First-principles data

crystal; space group; system; method; D(E) averaged from about 0.4 eV below to about 0.4 eV above E_F [states/eV per atom]
Hf2SnSe4Te2; P3m1; Zr substituting for Hf (next to 3 Se and 3 Te), 1 in 8; rVV10; 0.288
Ir3Zn2; R-3m; Au substituting for Zn, 1 in 14; HSE06; 0.439